Simulation summary

Task: estimate the PBEsol ΔSCF on r²SCAN+rVV10 geometries result for a surface O atom (bonded to 2 Al, and to C of the adsorbate; 0.9 Å below the adsorbate-free surface's top heavy atom) beside reacted CH2 (turned into CH3 (with H from the slab, on O)) on Al2O3 (amorphous, 7.2 surface OH per nm²) (surface concentration Γ = 0.90 nm⁻²) (remark: one small patch, and a learned potential made the glass; the surface is metastable, as it has a lower form; other products may be lower).
Answer: oxygen 1s ionisation energy referred to the adsorbate-free surface's vacuum level after calibration against a single measured line 537.69 eV and O 1s binding energy shift relative to the substrate peak 1.64 eV

Task: estimate the HSE06 ΔSCF on r²SCAN+rVV10 geometries result for a surface O atom (bonded to Si, and to Hf of the adsorbate; 0.3 Å below the adsorbate-free surface's top heavy atom) beside the adsorbed product of the step O-Hf(NEtMe)3* + tBuOH → O-Hf(NEtMe)2(OtBu)* + HNEtMe (earlier: Hf(NEtMe)4 binds at O-H and loses NEtMe as HNEtMe) on silanol-terminated SiO2 (α-cristobalite, (101) face) with 4.9 single ≡Si–OH sites per nm² (surface concentration Γ = 0.61 nm⁻²) (remark: its lab check passed, but had no case like this; the product may have lower forms).
Answer: oxygen 1s ionisation energy referred to the adsorbate-free surface's vacuum level after calibration against a single measured line 536.36 eV and O 1s binding energy shift relative to the substrate peak -1.59 eV

Task: estimate the HSE06 ΔSCF on r²SCAN+rVV10 geometries result for a surface O atom (bonded to 3 Hf, and to Hf of the adsorbate; 1.1 Å below the adsorbate-free surface's top heavy atom) beside intact adsorbed HfCl4 on hydroxylated monoclinic HfO2(-111) surface (2.3 terminal OH/nm², 2.3 bridging OH/nm²) (surface concentration Γ = 0.76 nm⁻²) (remark: its lab check passed, but had no case like this; partly dissociated, with a bond stretched by over 18%; at best metastable, as a reacted form is lower; a bond of the surface opens).
Answer: oxygen 1s ionisation energy referred to the adsorbate-free surface's vacuum level after calibration against a single measured line 535.27 eV and O 1s binding energy shift relative to the substrate peak 0.07 eV

Q: What does r²SCAN ΔSCF on r²SCAN+rVV10 geometries give for an O atom (bonded to Ru) of intact adsorbed RuO4 on clean amorphous InGaZnO4 surface (surface concentration Γ = 0.86 nm⁻²) (remark: its lab check passed, but had no case like this; one small patch, and a learned potential made the glass; less sure, as electrons probably drifted into a level that the hole pulls down)?
A: The oxygen 1s ionisation energy referred to the adsorbate-free surface's vacuum level after calibration against a single measured line is 537.17 eV, the O 1s binding energy shift relative to the substrate peak is 1.14 eV and the relaxation contribution to the O 1s chemical shift with respect to the substrate peak is -1.49 eV.